Calculated properties

When the Al primary knock-on atom (PKA) in AlN (space group P63mc, no. 186) (wurtzite structure, bonded to 4 N, 192-atom cell at 0 K, kicked along [0.78 0.11 -0.89 -1], 52° from pointing at a bonded neighbour, on a line that passes 1.0 Å from the Al atom 4.2 Å ahead) is calculated with r²SCAN molecular dynamics, the maximum PKA displacement at a recoil energy of 35.7 eV is 3.43 Å, the maximum PKA displacement at a recoil energy of 39.1 eV is 3.72 Å and the maximum PKA displacement at a recoil energy of 42.8 eV is 4.72 Å.
When the Si primary knock-on atom (PKA) in Si (space group Fd-3m, no. 227) (PKA coordinated by 4 Si, 144-atom supercell, 0 K, recoil direction [-1 0.19 0], 47° from the direction to a bonded neighbor, impact parameter 1.5 Å with the Si atom 4.3 Å ahead) is calculated with r²SCAN molecular dynamics, the maximum PKA displacement at a recoil energy of 6.91 eV is 1.46 Å, the maximum PKA displacement at a recoil energy of 9.95 eV is 2.40 Å, the maximum PKA displacement at a recoil energy of 11.9 eV is 2.80 Å, the maximum PKA displacement at a recoil energy of 14.3 eV is 3.19 Å, the maximum PKA displacement at a recoil energy of 17.2 eV is 3.53 Å and the maximum PKA displacement at a recoil energy of 20.6 eV is 3.77 Å.